First-principles data

Q: What does r2SCAN give for Ca2Zn6Si3 [P-62m]?
A: The mass per unit volume is 4.68 g/cc, the formation energy with respect to competing phases is 6 meV/atom, the atomisation energy per atom is 2.78 eV atom⁻¹ and the electronic DOS g(E_F) is 0.19 per eV per atom.

Task: estimate the r2SCAN result for Ta3Te4 [P63/m].
Answer: mass per unit volume 9.55 g/cc, formation energy with respect to competing phases 61 meV/atom, atomisation energy per atom 5.05 eV atom⁻¹ and electronic DOS g(E_F) 0.41 per eV per atom

Task: estimate the r2SCAN+rVV10 result for AgMgCdInTe4 [I-4].
Answer: mass per unit volume 5.35 g/cc, formation energy with respect to competing phases 7 meV/atom and atomisation energy per atom 2.91 eV atom⁻¹

Task: estimate the rev-vdW-DF2 result for NbSe3 [Cmcm].
Answer: mass per unit volume 6.39 g/cc, formation energy with respect to competing phases 51 meV/atom and electronic DOS g(E_F) 0.42 per eV per atom
When NbSe3 (monoclinic, Pm) is measured, the density is 6.406 g/cm³.